{"compound": "Cd5ZnS3Se3", "space_group": "Cm", "method": "DFT (r2SCAN)", "calculated largest eigenvalue gap in the neighborhood of the Fermi level [eV]": 1.316, "calculated energy gap between occupied and unoccupied states [eV]": 1.316}